[PBEsol] Na10SrSn12 (I-43m, No. 217), K(Na) (4-fold site), 1 in 20: ΔE_sub = -0.07 eV